First-principles data

[HSE] α-gallium mononitride, Li replacing Ga, charge 0, spin 1, about Cs symmetry, nucleus: Ga with 4 N at 1.89 to 1.97 Å, 3.86 Å from the atom with the most spin, mean of 2 alike: ⁶⁹Ga quadrupole coupling constant = -17.9 MHz, η = 0.34, Voronoi spin population of the atom = -0.002 electrons, N_s↑ − N_s↓ in the atom's PAW sphere = -0.001 electrons, p-projected spin magnetization within the atom's PAW sphere = -0.001 electrons